DFT results

| Formula | Space group | Case | Method | Remark | Result | measured |
|---|---|---|---|---|---|---|
| NaAg3ZrSe4 | P-43m | - | SCAN | - | mean electron effective mass 0.28 electron masses | - |
| CsK2Tl3I6 | Cm | - | LAK | doubtful: it includes the strain energy of another functional's geometry | formation energy -1.4 eV per atom | - |
| MgBiSbF12 | P1 | - | r²SCAN+D3(BJ) | without LO-TO splitting | highest zone-center phonon frequency 693 cm⁻¹ | - |
| chalcopyrite AgAlSe2 | I-42d | +2% uniaxial strain along [001], other dimensions held | r²SCAN | - | lowest optical phonon at the zone centre (negative if imaginary) 31.22 cm⁻¹; mean electronic relative permittivity 6.087; long-wavelength refractive index (mean over directions) 2.467 | unstrained AgAlSe2 (chalcopyrite, I-42d): refractive index 2.47 |
| HfZr2TiO8 | Imm2 | - | r²SCAN | - | lowest optical phonon at the zone centre (negative if imaginary) 62.85 cm⁻¹; mean lattice thermal conductivity at 300 K 5.725 W/(m K); mean lattice thermal conductivity at 300 K with a single isotope of each element 5.746 W/(m K) | - |
| lanthanum sulfide chloride (LaSCl) | Pnma | - | evGW0@r²SCAN | - | calculated band gap 3.5 eV | - |
| Ge2As2Te5 | P-3m1 | uniaxial strain ε = -0.75% along [11-20] | HSE | - | calculated smallest direct gap 0.617 eV | - |
| TaTiVSi6 | Fmm2 | - | vdW-DF | - | volume 15 Å³ per atom | - |
| HfZrTi2S8 | P3m1 | - | HSE06+D3(BJ) | - | calculated band gap 1.0 eV | - |
| In3Ga2As2Sb3 | R3m | - | GGA-PBEsol | - | lowest optical phonon at the zone centre (negative if imaginary) 27.32 cm⁻¹; mean lattice thermal conductivity at 300 K 10.53 W/(m K); lattice thermal conductivity across the c axis at 300 K 11.46 W/(m K); mean lattice thermal conductivity at 300 K with a single isotope of each element 10.59 W/(m K) | - |
| Na2TlGaSe6 | Cm | - | DFT-LDA | - | formation energy -0.4 eV per atom | - |
| Be4Se3O | P-43m | [110] axis strained by +2%, remaining dimensions unchanged | N12 | - | lowest optical phonon at the zone centre (negative if imaginary) 151.1 cm⁻¹; mean electronic relative permittivity 5.857; long-wavelength refractive index (mean over directions) 2.420 | - |
| VSiSb | P4/nmm | - | DFT-LDA | - | volume 16 Å³ per atom | - |
| BeZn3SSe3 | P3m1 | - | r²SCAN+D4 | - | mean electron effective mass 0.19 electron masses | - |
| TiNH | F-43m | +3% shear strain between [001] and [110] | PET-OMat-S (machine-learned potential) | without LO-TO splitting | highest zone-center phonon frequency 1149 cm⁻¹ | - |
| PtPd2Mg | P4/mmm | - | PBEsol+DMFT | - | largest lasting moment of a d shell in the paramagnet 0.044 μB; largest instantaneous moment of a d shell 0.615 μB; mass enhancement of the quasiparticles 1.038 | - |
| Y3TiO | Pm-3m | - | r²SCAN | - | net magnetic moment 0.6 μB per atom | - |
| ScCo2Sn | Fm-3m | at 5 GPa | HSE | - | calculated band gap 0.0 eV | - |
| Li3Hf2ZrSe6 | P-31m | - | PET-OMAD-S (machine-learned potential) | - | bulk modulus 53 GPa | - |
| BaSr3Ag4Sb4 | C2/m | - | PET-OMat-S (machine-learned potential) | - | formation energy -0.7 eV per atom | - |
| ScLiS2 | P3m1 | - | HISS+SOC | - | lowest optical phonon at the zone centre (negative if imaginary) 171.9 cm⁻¹ | - |
| Hf3ZrN | Pm-3m | - | vdW-DF3-opt1 | - | calculated band gap 0.0 eV | - |
| MgHg3S2Se2 | R3m | - | GGA-PBEsol | - | formation energy -0.4 eV per atom | - |
| In3VSe4 | I-43m | - | TM | - | formation energy -0.4 eV per atom | - |